DFT results

ZrRbS$_2$ (P6$_3$/mmc, #194) by r2SCAN → root-mean-square Fermi velocity 5.17 10⁵ m/s, ratio of the middle to the lowest plasma frequency 3.9
FeTiGe (F$\bar{4}$3m, #216) by r2SCAN → root-mean-square Fermi velocity 2.37 10⁵ m/s, excess of the majority spin's squared plasma frequency over the minority's 0.0 eV²
YIrGe2 (Immm) by r2SCAN → root-mean-square Fermi velocity 5.20 10⁵ m/s
SrNiP (P63/mmc) by r2SCAN → root-mean-square Fermi velocity 4.50 10⁵ m/s, ratio of the middle to the lowest plasma frequency 6.3